Computed values

Fe (space group Im-3m), in shear on (110) along [1-11], other stresses relaxed by DFT (PBEsol) -> shortest Fe-Fe distance (among the unstrained crystal's neighbours, at the highest stress) 2.38 Å, longest Fe-Fe distance (among the unstrained crystal's neighbours, at the highest stress) 3.07 Å